According to optPBE-vdW, Ag substituting for Fe in ε-FeSi [P213] (1 in 32) has a computed gap between filled and empty levels of 0.000 eV.

According to RS-DDH+SOC, a neutral Se monovacancy (6-fold site) in Ge$_{7}$SSe$_{2}$Te$_{4}$ [Cm] (42-atom cell) has a computed gap between filled and empty levels of 0.134 eV.